Computed values

When ZnSb2 (Pa-3) is calculated with PET-OMat-S (machine-learned potential), the heat of formation is 0.13 eV per atom. We ran PBE+D3(BJ) on Mo2SSe2Te (P21/m) and found that its mh* (harmonic average over directions) is 1.141 m₀. We ran LDA on Ga6PNAs3Sb (Cm) and found that its near-Fermi-level density of states (DOS, window half-width ≈ 0.4 eV) is 0.090 states/eV per atom. When a (100)-oriented surface of VNbO4 (vanadium niobium oxide) (P-421m) (9.4 Å thick film) is calculated with GGA-PBEsol, the total magnetic moment per atom is 0.33 Bohr magnetons per atom. When a (100)-oriented surface of ThPd2Si2 (thorium palladium silicide) (I4/mmm) (4.2 Å thick film) is calculated with LDA, the near-Fermi-level density of states (DOS, window half-width ≈ 0.2 eV) is 0.611 states/eV per atom. We ran GGA-PBEsol on vanadium at the Ti position in TiSi2O6 (C2) (sublattice concentration 1/4) and found that its substitutional energy is 2.87 eV. We ran GGA-PBEsol on the (100) surface of ThCr2Si2-type BaPd2As2 (I4/mmm) (6.7 Å film) and found that its surface energy is 0.83 J/m2. We ran r²SCAN on B2 MnNi (Pm-3m) and found that its total magnetic moment per atom is 2.38 Bohr magnetons per atom.